First-principles data

Within PET-OMATPES, in a cluster expansion on structures that the potential relaxed and DFT didn't, NbCo4Be2Si2 [I4/mmm] (pair: Be Si) is found to have an ordering energy ΔE_ord (CE trained on ML potential energies) of 93 meV atom⁻¹.